Computed values

* Cu Σ13(320) grain boundary: PET-MAD (a learned potential, grain ang: 22, relaxed ang: 15) grain boundary formation energy 0.82 J/m2, excess volume ΔV/A 0.217 Å
* O adlayer formed by exposing a monolayer of Pd on Ru(0001) to 30 langmuir of O2 at 400 K: BEEF-vdW (VASP) differential adsorption energy of atomic oxygen at the coverage reached -0.62 eV, mean Ead of atomic oxygen -0.61 eV
* O adlayer on a monolayer Pd film atop Rh on the Ir(111) substrate: HSE06 (our DFT code, free layers: 2, k points: 12, layers: 4) O adatom adsorption energy (1/4 ML) -0.77 eV, adsorbate-induced work function change at 1/4 ML 0.94 eV
* a (10-13) grain boundary in Ru with P in hole 1: r2SCAN (VASP, on a learned potential's structure, cutoff ev: 450, mesh ang: 32, semicore: True) average segregation energy per defect -0.57 eV
* C for Ge in the film (site 1, with 5 Ti and 1 Ge as neighbours) at a contact of amorphous Ti0.50(Si,Ge)0.50 on Si0.5Ge0.5, sample 13: DFT-r2SCAN dopant-induced volume change ΔV -2.57 Å3, residual energy following removal of the dopant impurity 0.0010 eV, residual volume change after dopant removal (absolute value) 0.011 Å3
* Σ27(552) grain boundary in W, second form, with F for its roomy atom: r2SCAN (our DFT code, on a learned potential's structure, mesh ang: 32) average segregation energy per defect -1.27 eV
* O adlayer on a monolayer Ir film atop Pt on the Pd(111) substrate: r2SCAN (VASP, free layers: 2, k points: 12, layers: 4) O adatom adsorption energy (1/4 ML) -2.28 eV
* Sb-doped a-Ti0.33(Si,Ge)0.67/Si0.5Ge0.5 contact (sample 4, dopant on Ge site 4 in plane 2, next to 1 Ti, 3 Ge and 1 Si): HSE06 + spin-orbit coupling segregation energy E_seg from the bulk -0.4 eV, electron injection barrier shift -0.236 eV
* rhodium (111) surface with adsorbed O from an O2 exposure of 300 × 10⁻⁶ Torr·s at 600 K: kinetic Monte Carlo on BEEF-vdW (VASP) O* coverage 0.46 ML
* P_Ge substitutional defect with 3 Ti, 2 Ge and 1 Si neighbours in the a-Ti0.33(Si,Ge)0.67 contact layer on Si0.5Ge0.5 (site 5 of sample 4): HSE06 + spin-orbit coupling segregation energy E_seg from the bulk -1.42 eV, electron injection barrier shift -0.071 eV
* Si(110)–SiO2 interface model D with Ge migrating via Si³⁺–O–Si⁴⁺ (crossing no. 28, θ(Si–O–Si) = 158°): PET-MAD (a learned potential) energy after the jump minus energy before -0.05 eV
* a Σ19(331) grain boundary in Cu with S in hole 1: LDA (SIESTA, on a learned potential's structure, single-ζ) GB resistance-area product (RA) 0.899 fΩ m²
* osmium (0001) surface with adsorbed O from an O2 exposure of 30 × 10⁻⁶ Torr·s at 400 K: kinetic Monte Carlo on PET-MAD (a learned potential) O* coverage 0.83 ML
* a Σ3 twist (110) grain boundary in W with N for its tight atom: DFT-r2SCAN excess volume ΔV/A 0.692 Å, GB resistance-area product (RA) 1.694 fΩ m²
* Si diffusion along the O–Si⁴⁺–O path at the SiO2/Si(110) interface (model D, hop around site 25, ∠Si–O–Si = 141° and 127°): HSE06 (CP2K, on a learned potential's structure, auxiliary basis: admm-tz2p) energy after the jump minus energy before 0.870 eV
* As substituting for Ge in plane 3 of the Si0.5Ge0.5/amorphous Ni0.50(Si,Ge)0.50 interface (site 4, coordinated by 4 Si, sample 2): DFT-r2SCAN dopant-induced volume change ΔV 1.38 Å3, residual energy following removal of the dopant impurity -0.0024 eV, residual volume change after dopant removal (absolute value) 0.40 Å3